First-principles data

At the DFT (PBE) level, the orthorhombic HfIrSi2(100) surface (space group Pmn21) (d_slab = 8.1 Å) shows an E_vac − E_F of 4.49 eV. At the AM05 level, the Zintl phase sodium thallide(001) surface (d_slab = 9.3 Å) shows an E_vac − E_F of 2.35 eV.